Compound & Case & Method & Remark & Activation barrier relative to the adsorbed reactant [eV] \\
\hline
the reaction AlHCl* → AlCl* + H* on Al-terminated θ-CuAl2(001) & - & optB88-vdW//rev-vdW-DF2 & the same calculation in rev-vdW-DF2 missed its lab check & 0.61 \\
MoCl$_4$* dissociation to MoCl$_3$* + Cl* on C$_2$H$_5$/Mo(110) with 3.6 C$_2$H$_5$ species/nm² & surface cell area 1.12 nm² & rev-vdW-DF2 & this method missed its lab check on clean surfaces' barriers; it may split as it lands; further bonds break past the saddle & 0.16 \\